* a-InGaZnO$_4$ (cooling rate 270 K/ps), In atom (neighbours O at 2.03, 2.07, 2.11, 2.32 and 2.49 Å; nearest metal Zn at 3.14 Å; 4.53 Å from the defect) at an O vacancy (charge +1; the missing O was bonded to 1 In and 2 Zn; nearest metals Zn at 1.7 Å, In at 1.9 Å, Zn at 2.3 Å, In at 3.3 Å and Zn at 3.3 Å): LAK on r²SCAN geometries (remark: a learned potential made the glass; it may ionize in a larger cell; this form is never the stable one in HSE06) atomic s spin population ρ$_s$ in the PAW sphere 0.002 electrons, p-projected spin density integrated over the atomic PAW sphere 0.000 electrons, d component of the site-projected spin magnetisation (PAW sphere) 0.000 electrons